First-principles data

Crystal & Space group & Method & Result \\
\hline
VRu4Ga3 & I4/mmm & r²SCAN & electrons per atom (filled shells, V 3d) 3.6; band centre from the Fermi level (filled shells, V 3d) -2.57 eV; electrons per atom (filled shells, Ru 4d) 7.4; band centre from the Fermi level (filled shells, Ru 4d) -2.34 eV; electrons per atom (filled shells, Ga 4s) 1.0; band centre from the Fermi level (filled shells, Ga 4s) -7.53 eV \\
PrCoGe3 & I4mm & r²SCAN & electrons per atom (filled shells, Ge 4p) 2.7; band centre from the Fermi level (filled shells, Ge 4p) -3.54 eV \\
tetragonal zirconium tantalum vanadium germanide (ZrTaV$_2$Ge$_2$) & P4mm & r²SCAN & electrons per atom (filled shells, Ge 4s) 1.3; band centre from the Fermi level (filled shells, Ge 4s) -9.67 eV; electrons per atom (filled shells, Ge 4p) 3.1; band centre from the Fermi level (filled shells, Ge 4p) -3.59 eV \\
orthorhombic Rh$_2$CuZn$_3$ intermetallic & Cmmm & r²SCAN & electrons per atom (filled shells, Rh 4d) 8.8; band centre from the Fermi level (filled shells, Rh 4d) -2.39 eV; electrons per atom (filled shells, Cu 3d) 9.8; band centre from the Fermi level (filled shells, Cu 3d) -3.24 eV; electrons per atom (filled shells, Zn 3d) 10; band centre from the Fermi level (filled shells, Zn 3d) -7.28 eV \\
monoclinic C$_{18}$H$_{16}$BNO$_4$ & Cc & r²SCAN+rVV10 & electrons per atom (filled shells, O 2p) 4.7; band centre from the valence band top (filled shells, O 2p) -4.89 eV; electrons per atom (filled shells, N 2p) 3.2; band centre from the valence band top (filled shells, N 2p) -7.38 eV \\
tetragonal thallium gallium iodide (Tl$_4$GaI$_5$) & I4 & r²SCAN+rVV10 & electrons per atom (filled shells, I 5p) 5.2; band centre from the valence band top (filled shells, I 5p) -1.97 eV \\
tetragonal sodium lithium tantalum sulfide (Na$_2$LiTaS$_4$) & P$\bar{4}$2m & r²SCAN+rVV10 & electrons per atom (filled shells, Ta 5d) 3.7; electrons per atom (filled shells, S 3p) 4.8; band centre from the valence band top (filled shells, S 3p) -1.24 eV \\
tetragonal YMg$_{12}$ intermetallic & I4/mmm & r²SCAN & electrons per atom (filled shells, Y 4d) 2.7; band centre from the Fermi level (filled shells, Y 4d) -1.13 eV \\
Ga2NpF6 & P-3m1 & r²SCAN+rVV10 & electrons per atom (filled shells, Np 5f) 3.7; band centre from the valence band top (filled shells, Np 5f) -1.66 eV; electrons per atom (filled shells, F 2p) 5.4; band centre from the valence band top (filled shells, F 2p) -5.46 eV \\
K3PaSn2O6 & P-3m1 & r²SCAN & electrons per atom (filled shells, K 3p) 6.0; band centre from the valence band top (filled shells, K 3p) -12.99 eV; electrons per atom (filled shells, Pa 6d) 1.7; band centre from the valence band top (filled shells, Pa 6d) -3.43 eV; electrons per atom (filled shells, Pa 5f) 1.5; band centre from the valence band top (filled shells, Pa 5f) -2.47 eV \\
tetragonal silver gallium iodide (AgGaI$_4$) & I$\bar{4}$ & r²SCAN+rVV10 & electrons per atom (filled shells, Ag 4d) 9.9; band centre from the valence band top (filled shells, Ag 4d) -2.60 eV; electrons per atom (filled shells, Ga 4s) 1.1; band centre from the valence band top (filled shells, Ga 4s) -7.04 eV; electrons per atom (filled shells, Ga 4p) 1.8; electrons per atom (filled shells, I 5p) 5.2 \\
Sc2Mg2Pd & I4/mmm & r²SCAN & electrons per atom (filled shells, Sc 3d) 1.9; band centre from the Fermi level (filled shells, Sc 3d) -1.70 eV; electrons per atom (filled shells, Pd 4d) 9.3; band centre from the Fermi level (filled shells, Pd 4d) -3.76 eV \\
Na3Ce2(CO3)4F & P63/mmc & r²SCAN+U & electrons per atom (filled shells, Ce 5d) 1.1; band centre from the valence band top (filled shells, Ce 5d) -5.77 eV; electrons per atom (filled shells, Ce 4f) 1.2; band centre from the valence band top (filled shells, Ce 4f) -0.26 eV; electrons per atom (filled shells, C 2p) 1.4; band centre from the valence band top (filled shells, C 2p) -8.01 eV \\
SrCa8Ir2 & C2/m & r²SCAN & electrons per atom (filled shells, Ir 5d) 8.9; band centre from the Fermi level (filled shells, Ir 5d) -1.91 eV \\
hexagonal magnesium manganese nitride (Mg$_3$MnN$_3$) & P6$_3$/mmc & r²SCAN & electrons per atom (filled shells, Mn 3d) 5.4; band centre from the valence band top (filled shells, Mn 3d) -2.79 eV; electrons per atom (filled shells, N 2p) 4.7; band centre from the valence band top (filled shells, N 2p) -3.47 eV \\
Cs5AgBi2 & R-3m & r²SCAN+rVV10 & electrons per atom (filled shells, Cs 5p) 6.0; band centre from the valence band top (filled shells, Cs 5p) -10.07 eV; electrons per atom (filled shells, Ag 4d) 9.9; band centre from the valence band top (filled shells, Ag 4d) -4.10 eV; electrons per atom (filled shells, Bi 6s) 1.8; band centre from the valence band top (filled shells, Bi 6s) -9.46 eV \\